Calculated properties

* gaseous Fe(dmap)2, dmap: 1-dimethylamino-2-propoxo: ωB97M-V//PBE0-D3(BJ) (remark: a ground state's spin is unsure) ground-state spin multiplicity 5
* Al (Fm3̄m), B-N interstitial pair, 108-site supercell, 1.52 Å apart, sharing 3 host neighbours, B beside 6 Al, N beside 4 Al: PBEsol on rescaled r2SCAN geometries (remark: not checked against measurements; takes r2SCAN's k-mesh correction, which is too large for this functional) E_b (positive if bound) -0.330 eV
* gaseous NiClBr, name: bromochloronickel: PBE0-D3(BJ)//ωB97X-D3(BJ) (remark: not checked against measurements; a ground state's spin is unsure) adiabatic ionization potential 10.63 eV
* gas-phase dissociation ZnEt(vinyl) → Zn(vinyl) + C2H5: ωB97M-V//ωB97X-D3(BJ) (remark: not checked against measurements) BDE at 0 K 2.91 eV